Computed values

Task: estimate the r2SCAN+U result for FeCrV₂O₈ (C2/m, No. 12).
Answer: band-gap shift per unit pressure -10.9 meV/GPa, calculated dE_g/d ln V 1.69 eV, calculated slope of the minimum direct gap vs. ln(V/V_0) 1.74 eV, logarithmic volume derivative of the magnetic moment 0.15 and bulk modulus 155 GPa

Task: estimate the r2SCAN+rVV10 result for C6H3Li2N3O7 (P21).
Answer: band-gap shift per unit pressure -6.9 meV/GPa, calculated dE_g/d ln V 0.14 eV and bulk modulus 19.7 GPa

Task: estimate the r2SCAN result for chondrodite (Mg₅Si₂O₈F₂).
Answer: band-gap shift per unit pressure 58.2 meV/GPa, calculated dE_g/d ln V -7.23 eV, calculated slope of the minimum direct gap vs. ln(V/V_0) -7.23 eV and bulk modulus 124 GPa

Task: estimate the r2SCAN+rVV10 result for SbS₂ (P2₁, No. 4).
Answer: band-gap shift per unit pressure -108 meV/GPa, calculated dE_g/d ln V 2.10 eV, calculated slope of the minimum direct gap vs. ln(V/V_0) 2.33 eV and bulk modulus 19.4 GPa